* a-InZnO (In:Zn = 1:1), Zn atom (neighbours O at 1.87, 1.91 and 2.00 Å; H at 1.63 Å; nearest metal Zn at 2.85 Å; 1.63 Å from the defect) at interstitial H (charge 0; as H on metal; nearest metals Zn at 1.6 Å, Zn at 1.9 Å, In at 2.4 Å, Zn at 3.1 Å and Zn at 3.2 Å): HSE06 on r²SCAN geometries (remark: a learned potential made the glass; the structure isn't a minimum in HSE06; the isotropic part lacks core polarization; this form is never the stable one in HSE06) ⁶⁷Zn Fermi contact coupling constant -49.7 MHz, smallest-magnitude ⁶⁷Zn A-tensor principal component -25.3 MHz, intermediate-magnitude ⁶⁷Zn A-tensor principal component -53.0 MHz, ⁶⁷Zn hyperfine principal value (largest in magnitude) -70.7 MHz
* am-Ga2O3, O atom (neighbours Ga at 1.83 Å (which has 4 O), Ga at 1.92 Å (3 O), Ga at 1.92 Å (5 O); 3.17 Å from the defect) at an O vacancy (charge +1; the missing O was bonded to 2 Ga; nearest metals Ga at 1.9 Å, Ga at 2.9 Å, Ga at 3.1 Å, Ga at 3.4 Å and Ga at 3.5 Å): LAK on r²SCAN geometries (remark: a learned potential made the glass; this form is never the stable one in HSE06) local s spin magnetization inside the PAW sphere 0.009 electrons, p component of the local spin magnetization in the PAW sphere 0.063 electrons
* the gas-phase reaction MoOF4 + SiCl(OSiH3)3 → Mo(OSi(OSiH3)3)ClF4, second reactant: a molecular model of a chloride; surface modeled: silica: transition-state theory with Eckart tunneling on PW6B95-D3(BJ)//ωB97X-D3(BJ) (remark: not checked against measurements) log10 k_HPL at 100 °C (k in cm³/molecule/s) -31.9, log10 k_HPL at 200 °C (k in cm³/molecule/s) -28.7, log10 k_HPL at 300 °C (k in cm³/molecule/s) -26.5, log10 k_HPL at 400 °C (k in cm³/molecule/s) -25.0
* a free-standing (10-10) film of 12 cation layers cut from α (corundum, R-3c) Al2O3, indexed on a 4.8 × 4.8 × 13.0 Å cell, with 3 × (O replaced by NH) on each face per 62 Å² cell: r²SCAN+rVV10 (remark: not checked against measurements) mean surface M–(μ_3-NH) distance 2.02 angstrom, average Bader charge per surface NH group with 3 cation neighbors -1.58 e, ⟨M–O⟩ bond length of 2-coordinated surface O atoms 1.76 angstrom, average net atomic charge (Bader) of surface oxygen with 2 cation neighbors -1.64 e, ⟨M–O⟩ bond length of 3-coordinated surface O atoms 1.86 angstrom, average net atomic charge (Bader) of surface oxygen with 3 cation neighbors -1.67 e
* H_fcc/Ru(0001) at θ_H = 1, F atom (bonded to Ru of the surface; F-surface Ru 2.10 Å) of reacted ClF3 (split into ClF2 (on Ru) and F (on Ru)), areal coverage of 0.99 per square nanometer: PBEsol ΔSCF on r²SCAN+rVV10 geometries (remark: not checked against measurements; other products may be lower) F 1s core-electron binding energy (CEBE) shift, with the work function of the surface without adsorbate added, vs. the mean CEBE of the inequivalent F atoms attached to Cl in an isolated ClF3 molecule -5.43 eV
* low quartz (SiO2), As_Si–F_O, charge +1, spin 1/2, about C1 symmetry, nucleus: O with 1 Si at 1.66 Å and 1 As at 1.69 Å, 1.69 Å from the atom with the most spin: r²SCAN on HSE06 geometries (remark: this charge is never the stable one; in a test radical the isotropic part was over 25% off the all-electron value) isotropic ¹⁷O hyperfine constant A_iso -52.4 MHz, anisotropic part b of the ¹⁷O hyperfine interaction (A∥ = a_iso + 2b) -26.4 MHz
* amorphous HfO2 surface with an OH density of 6.7 nm⁻², reaction O-H* + Hf(MeCp)2Me2 → O-Hf(MeCp)Me2* + MeCpH (Hf(MeCp)2Me2 = dimethylbis(methylcyclopentadienyl)hafnium) at a full inhibitor layer of butanethiol (bound by BuSH + OH* → C4H9S* + H2O; 3.3 per nm²), less one molecule per cell,, surface cell area 1.19 nm², p = 10 Pa: transition-state theory on ωB97M-V//r²SCAN+rVV10 (remark: not checked against measurements; an unconfirmed saddle; one patch of a glass that a learned potential made; with estimated vibrations) lg(k/s⁻¹) for the reaction starting from the adsorbed state, 250 °C -0.7
* cubic WN (No. 221), Si_N, chemical potentials bounded by the elemental phases or spontaneous vacancy formation, competing compounds not considered: r2SCAN meta-GGA (remark: not checked against measurements) heat of solution of bulk silicon at the W-rich limit 1.68 eV, heat of solution of bulk silicon at the N-rich limit 2.63 eV
* gas-phase reaction SiH2(NMe2)2 → SiH(NMe2)2 + H: a collision-limit estimate on ωB97M(2)//PBE0-D3(BJ) (remark: not checked against measurements) log10(k∞,max/s⁻¹) at 200 °C -25.7, log10(k∞,max/s⁻¹) at 300 °C -18.2, log10(k∞,max/s⁻¹) at 400 °C -12.9
* trigonal La2O3 (No. 164), A-type structure, in shear on (0001) along [-12-10], other stresses relaxed: r2SCAN meta-GGA (remark: the structure may change to another form before the highest stress; the indices depend on the axes' setting, which may be turned 180° about c from the usual one) volumetric strain at a shear strain of 45.5% 10.7 %, volumetric strain at a shear strain of 49% 11.1 %
* gas-phase dissociative ionization e⁻ + ZrCl3(OtBu) → ZrCl3 + OtBu⁺ (rearranged) + 2 e⁻: r²SCAN-D4//ωB97X-D3(BJ) (remark: not checked against measurements) 0 K thermochemical limit for the reaction 10.94 eV
* AbA CaC AcA CbC stacking polytype of 4-layer MoSe2, site letters run upward through the stack, cations lowercase and anions uppercase: r²SCAN+rVV10 (remark: not checked against measurements) fraction of the CBM probability density in layer 1 from the bottom 10 %, fraction of the CBM probability density in layer 2 from the bottom 40 %, fraction of the CBM probability density in layer 3 from the bottom 40 %, fraction of the CBM probability density in layer 4 from the bottom 10 %
* gas-phase dissociative ionization e⁻ + GeCl2(NCMe) → GeCl2 + MeCN⁺ + 2 e⁻, NCMe: acetonitrile: ωB97M-V//ωB97X-D3(BJ) (remark: not checked against measurements) 0 K thermochemical limit for the reaction 12.34 eV
* (100) surface of copper carrying 1.0 Cl per nm² on the terrace, etch step *Cu + *Cl → CuCl(g) (the Cu is an adatom, and takes Cl from the terrace), surface area of 1.01 nm² per cell: RPBE//r²SCAN+rVV10 (remark: not checked against measurements; a higher saddle may lie on the way) activation energy barrier 0.19 eV, energy barrier of the back reaction from the adsorbed products 0.19 eV, Ea,overall (largest rise from any state to a later one, incl. desorption) 1.92 eV
* the reaction CH3CHCH2* → CH2CHCH2* + H* on Ir(211) precovered with 3.7 O per nm², 1.09 nm² cell: r²SCAN+rVV10//rev-vdW-DF2 (remark: not checked against measurements) reaction energy for separately adsorbed reactants and products -0.43 eV
* the aqueous reaction H2O + H4O6Si2 (SMILES O[Si]1(O)O[Si](O)(O)O1) → Si(OH)3(OSi(OH)3), undissociated molecules at 1 mol/L in pure water, no explicit solvent: DLPNO-CCSD(T)/CBS//B3LYP-D4 plus ωB97M-V/SMD solvation (remark: checked against only a few measurements) reaction free energy at 25 °C -76.7 kJ mol⁻¹